CdPbTe2 (space group P4/mmm, tetragonal); PBEsol; C13 16.16 GPa; C33 114.4 GPa; C44 13.66 GPa; νH 0.297; polycrystalline P-wave velocity 3.168 km/s; transverse acoustic velocity vT in polycrystalline form 1.704 km/s
KMnCl3 (space group Pm-3m, cubic), -1% biaxial strain parallel to (111); HSE06; maximum site-projected spin moment 4.566 Bohr magnetons; energy relative to the unstrained structure 0.953 meV/atom; mean biaxial stress (tension positive) -0.603 GPa; vs observed: unstrained KMnCl3 (α, Pnma): ordered moment 4.6 μB (for Mn)
Lu2S2Te (space group Immm, orthorhombic); PBEsol; V/N 27 Å^3/atom
BiF3 (space group Cmcm, orthorhombic); HLE17; strong optical absorption onset E_onset at 10 μm⁻¹ 6.418 eV; spectral reflectance at 589 nm 7.725 %; optical constant n at 589 nm 1.770; extinction coefficient at 589 nm 0.000; optical constant n at 193 nm 2.753; extinction coefficient at 193 nm 0.146; vs observed: BiF3 (cubic, Fm-3m): refractive index 1.74 (at 589 nm)
Hf2PtGe (space group P21/m, monoclinic); HSE06; DOS within ~0.2 eV of EF 0.434 states/eV per atom
Pb2STe (space group I-42d); PBEsol (remark: doubtful); conduction-band effective mass 0.42 mₑ
Cd5HgS3Te3 (space group Cm, monoclinic), -1.6% biaxial strain parallel to (001); r2SCAN; conduction-band effective mass 0.09 mₑ
AgHoO2 (space group R-3m), on the lattice of NaHoO2; PBEsol+SOC; magnetization M 1.0 μB per atom
Fe6NO (space group R-3, rhombohedral); PBEsol; V/N 10 Å^3/atom
Mo3MnAl2C2 (space group P3m1, trigonal); RPA@PBEsol (remark: doubtful: it includes the strain energy of another functional's geometry); formation enthalpy -0.2 eV atom⁻¹
Cu2Se3 (space group Cmcm, orthorhombic); rev-vdW-DF2; formation enthalpy 0.0 eV atom⁻¹
AgTlMnTe2 (space group F222, orthorhombic); MACE-MPA-0 (machine-learned potential); formation enthalpy -0.2 eV atom⁻¹
GaBP2 (space group R3m, rhombohedral), in the unit cell of GaBAs2; PET-OMat-S (machine-learned potential); C44 54.11 GPa; νH 0.091; polycrystalline P-wave velocity 6.208 km/s; transverse acoustic velocity vT in polycrystalline form 4.163 km/s; θD^el 510.7 K
Ni5AgIn9 (space group P31m, trigonal); MACE-MPA-0 (machine-learned potential); frequency of the lowest Γ-point optical mode (negative values denote imaginary frequencies) 36.10 cm-1
Ge6H12N3OP (space group R3m, rhombohedral); r²SCAN+rVV10; V/N 13 Å^3/atom
B1 CaO, under biaxial strain of -3.6% in the (110) plane, other dimensions fixed; GLLB-SC; direction-averaged hole mass mh (harmonic mean) 1.080 mₑ
InAlTe2 (space group Cm); r2SCAN; conduction-band effective mass 0.31 mₑ
ordered BaMo0.5W0.5O3 (space group Fm-3m, cubic); HSE06; DOS within ~0.2 eV of EF 0.123 states/eV per atom; spin polarization around the Fermi energy -100 %; maximum site-projected spin moment 2.104 Bohr magnetons
K4CuP2 (space group R-3m); PBEsol; V/N 32 Å^3/atom
Pt2Zn4GaSi (space group P-6, hexagonal); PBEsol; formation enthalpy -0.4 eV atom⁻¹
Li2InNiF8 (space group Cmmm), at 3 GPa; PBEsol+SOC; maximum site-projected spin moment 0.791 Bohr magnetons; maximum on-site orbital magnetic moment (absolute value) 0.040 Bohr magnetons
B2ClBr5 (space group Pm); LDA (remark: doubtful); conduction-band effective mass 3.47 mₑ
VMoB2 (space group Cc, monoclinic); r2SCAN; V/N 10 Å^3/atom
WSeTe (space group P3m1); r²SCAN+rVV10; V/N 23 Å^3/atom
Ta2Nb2CrN5 (space group P-6m2, hexagonal); PET-OMat-S (machine-learned potential); frequency of the lowest Γ-point optical mode (negative values denote imaginary frequencies) 68.79 cm-1
AgCu2Bi4 (space group R-3m, rhombohedral), pressurized to 1.5 GPa; r2SCAN; cell length a 4.515 Å; cell parameter along the c axis 28.69 Å; volumetric mass density 10.53 g/cc; mean nearest-neighbor separation 2.788 Å; shortest Bi–X distance (X in the first shell) 2.810 Å; longest Bi–neighbour distance in the first coordination sphere 3.466 Å
FeIr8 (space group I4/mmm, tetragonal), +2% biaxial strain parallel to (001); PBEsol+DMFT; maximum long-time d-shell magnetic moment in the paramagnetic phase 1.230 Bohr magnetons; largest instantaneous d-shell magnetic moment 2.214 Bohr magnetons; mass enhancement m*/m 1.405
PbSr4O5 (space group C2/m); r2SCAN; volumetric mass density 6.105 g/cc; mean nearest-neighbor separation 2.570 Å; cell length a 12.15 Å; cell parameter along the b axis 3.662 Å; cell parameter along the c axis 8.969 Å; β (conventional cell) 119.6 °
TiCu2Ga5 (space group I4/mmm, tetragonal); PET-OMat-S (machine-learned potential); bulk modulus B 94 GPa
ZrPd6Bi (space group P4/mmm, tetragonal); LDA (remark: doubtful: it includes the strain energy of another functional's geometry); formation enthalpy -0.5 eV atom⁻¹
W5Si3 (space group I4/mcm, tetragonal), +1.6% biaxial strain parallel to (110); r2SCAN; V/N 15 Å^3/atom
Li2HgSiSSe3 (space group Cm, monoclinic), Cm ordered phase, 67% dissimilar pairs; HSE06; cell length a 8.013 Å; cell parameter along the b axis 8.087 Å; cell parameter along the c axis 6.938 Å; volumetric mass density 4.595 g/cc; mean nearest-neighbor separation 2.323 Å